Computed values

With r²SCAN+rVV10, we obtain for La3HfSe6 in Pnnm an electronic DOS at the Fermi energy of 0.22 per eV per atom.